Simulation summary

Within BEEF-vdW, the Ag₇In₆ (10-11) surface [R-3m, #166] (14.4 Å slab) (remark: doubtful: it includes the strain energy of another functional's geometry) is found to have a γ_surf of 0.51 J/m2.
Within r²SCAN, the Al₁₂Si (001) surface [Im-3, #204] (7.6 Å slab) is found to have a γ_surf of 0.90 J/m2.
Within GGA-PBEsol, the WPt₂ (001) surface [Cmcm, #63] (9.0 Å slab) is found to have a γ_surf of 2.34 J/m2.
Within HSE, the Ta₃Mo₅ (100) surface [I4mm, #107] (6.7 Å slab) (remark: doubtful: it includes the strain energy of another functional's geometry) is found to have a γ_surf of 3.26 J/m2.
the Ni₂Sn (10-10) surface [P6₃/mmc, #194] (11.0 Å slab) was studied in HSE (remark: doubtful: it includes the strain energy of another functional's geometry), where its γ_surf equals 1.76 J/m2.
Within r2SCAN+D4, the BaCu₂Al (010) surface [Pmmn, #59] (13.9 Å slab) (remark: doubtful: it includes the strain energy of another functional's geometry) is found to have a γ_surf of 1.04 J/m2.
the Cu₂SiTe₃ (100) surface [Imm2, #44] (4.2 Å slab) was studied in r2SCAN+SOC (remark: doubtful: it includes the strain energy of another functional's geometry), where its γ_surf equals 0.30 J/m2.
Within r²SCAN, the BiGaO₃ (010) surface [Pmc2₁, #26] (11.8 Å slab) is found to have a γ_surf of 1.12 J/m2.